Calculated properties

Task: estimate the TM result for Sr2WAgO6 (C2/m) (+3.6% uniaxial strain along [001]).
Answer: density of states N(E) averaged over approximately EF ± 0.2 eV 0.315 states/eV per atom

Task: estimate the r2SCAN meta-GGA result for GeBi2Se2Te2 (R-3m).
Answer: density of states N(E) averaged over approximately EF ± 0.2 eV 0.399 states/eV per atom

Task: estimate the HSE06 hybrid DFT result for rock-salt titanium carbide (-1% uniaxial strain along [110]).
Answer: density of states N(E) averaged over approximately EF ± 0.2 eV 0.092 states/eV per atom

Q: What does rev-vdW-DF2 give for GaInTe3 (R3m)?
A: The density of states N(E) averaged over approximately EF ± 0.2 eV is 0.338 states/eV per atom.

Task: estimate the DFT (PBEsol) result for Cu2NiCo3 (P4mm) (+1% biaxial strain in the (001) plane, other dimensions held).
Answer: density of states N(E) averaged over approximately EF ± 0.2 eV 0.999 states/eV per atom, spin polarization ratio near the Fermi energy -67.03 %, highest spin magnetic moment among all atomic sites 1.627 μ_B and mean in-plane stress (negative in compression) 4.193 GPa

Task: estimate the MS1 result for Zn4CsAs3 (P4/mmm).
Answer: density of states N(E) averaged over approximately EF ± 0.2 eV 0.058 states/eV per atom

Task: estimate the DFT (PBEsol) result for PdPtCo6 (P4/mmm).
Answer: density of states N(E) averaged over approximately EF ± 0.2 eV 1.163 states/eV per atom, spin polarization ratio near the Fermi energy -70.56 % and highest spin magnetic moment among all atomic sites 1.769 μ_B

Q: What does HSE12 give for Pt3ReSc2Si4 (P-4m2)?
A: The density of states N(E) averaged over approximately EF ± 0.2 eV is 0.262 states/eV per atom.

Task: estimate the r2SCAN meta-GGA result for TaPd (P4/mmm).
Answer: density of states N(E) averaged over approximately EF ± 0.2 eV 0.732 states/eV per atom, ⟨vF⟩ 5.491 10⁵ m/s, G_Hill 78.10 GPa, polycrystalline Young's modulus (Hill) 209.7 GPa, C11 400.0 GPa and C12 109.9 GPa

Q: What does DFT (PBEsol) give for UAsTe (P4/nmm) (+1.5% biaxial strain in the (001) plane)?
A: The density of states N(E) averaged over approximately EF ± 0.2 eV is 2.729 states/eV per atom, the spin polarization ratio near the Fermi energy is 87.67 %, the highest spin magnetic moment among all atomic sites is 1.986 μ_B, the E(ε) − E(0) is 4.379 meV per atom and the mean in-plane stress (negative in compression) is 1.638 GPa.
When unstrained UAsTe (UGeTe type, I4/mmm) is measured, the ordered moment is 1.6 μB (for U).

Q: What does DFT (PBEsol) give for AuIrZr2 (Pmc21)?
A: The density of states N(E) averaged over approximately EF ± 0.2 eV is 0.611 states/eV per atom.

Task: estimate the r²SCAN+D3(BJ)-ATM result for ZnRh3La2 (R-3m).
Answer: density of states N(E) averaged over approximately EF ± 0.2 eV 0.449 states/eV per atom

Q: What does HSEsol give for CuPtCo4 (P-6)?
A: The density of states N(E) averaged over approximately EF ± 0.2 eV is 0.377 states/eV per atom, the spin polarization ratio near the Fermi energy is -34.57 % and the highest spin magnetic moment among all atomic sites is 2.184 μ_B.

Q: What does DFT (PBEsol) give for Au2CuPbS4 (I-42m)?
A: The density of states N(E) averaged over approximately EF ± 0.2 eV is 0.616 states/eV per atom.

Task: estimate the mBEEF result for CoIr2Zr (P4/mmm) (-1.2% biaxial strain in the (100) plane).
Answer: density of states N(E) averaged over approximately EF ± 0.2 eV 0.725 states/eV per atom, ⟨vF⟩ 4.453 10⁵ m/s, E(ε) − E(0) 6.446 meV per atom and mean in-plane stress (negative in compression) -5.909 GPa

Task: estimate the MS-B86bl result for InPd7 (I4/mmm) (-4.5% uniaxial strain along [001]).
Answer: density of states N(E) averaged over approximately EF ± 0.2 eV 1.267 states/eV per atom

Task: estimate the r²SCAN+SOC result for In6ZnBa (P4/mmm).
Answer: density of states N(E) averaged over approximately EF ± 0.2 eV 0.281 states/eV per atom

Q: What does DFT (PBEsol) give for PdNiCo2 (P21/m)?
A: The density of states N(E) averaged over approximately EF ± 0.2 eV is 1.111 states/eV per atom, the spin polarization ratio near the Fermi energy is -73.84 %, the G_Hill is 96.96 GPa, the polycrystalline Young's modulus (Hill) is 253.5 GPa, the highest spin magnetic moment among all atomic sites is 1.790 μ_B and the VRH Poisson's ratio is 0.307.

Task: estimate the r2SCAN meta-GGA result for Zr2SiC (P63/mmc) (on the lattice of Nb2SiC).
Answer: density of states N(E) averaged over approximately EF ± 0.2 eV 0.372 states/eV per atom

Task: estimate the HSE06 hybrid DFT result for GaZn2Y3 (P-3m1) (+2.4% biaxial strain in the (0001) plane, other dimensions held).
Answer: density of states N(E) averaged over approximately EF ± 0.2 eV 0.613 states/eV per atom, E(ε) − E(0) 13.28 meV per atom and mean in-plane stress (negative in compression) 3.532 GPa

Task: estimate the DFT (PBEsol) result for Sc5BiSe4 (Immm) (-0.5% biaxial strain in the (001) plane).
Answer: density of states N(E) averaged over approximately EF ± 0.2 eV 0.547 states/eV per atom, E(ε) − E(0) 0.450 meV per atom and mean in-plane stress (negative in compression) -0.747 GPa

Q: What does HSE06 hybrid DFT give for SnTi3 (Pm-3m) (+0.8% biaxial strain in the (001) plane) (remark: doubtful: the average over energy may be far from the value at the Fermi level itself, and can even change the other way)?
A: The density of states N(E) averaged over approximately EF ± 0.2 eV is 0.827 states/eV per atom.

Task: estimate the BEEF-vdW result for Ba2RuCdO6 (Fm-3m).
Answer: density of states N(E) averaged over approximately EF ± 0.2 eV 0.557 states/eV per atom, spin polarization ratio near the Fermi energy 99.87 % and highest spin magnetic moment among all atomic sites 1.301 μ_B

Task: estimate the r2SCAN meta-GGA result for Ir8Si (I4/mmm) (on the lattice of Ni8Si).
Answer: density of states N(E) averaged over approximately EF ± 0.2 eV 0.721 states/eV per atom, G_Hill 407.8 GPa, polycrystalline Young's modulus (Hill) 1101 GPa, C11 1928 GPa, C12 697.5 GPa and C13 1028 GPa